Computed values

According to HSE06, the gallium selenide GaSe2 (#1) has a Debye temperature from elastic wave velocities of 180.7 K.